Calculated properties

Crystal	Symmetry	Functional	Average electron effective mass [m0]
KIF$_{2}$	P6$_{3}$/mmc	vdW-DF3-opt1	0.82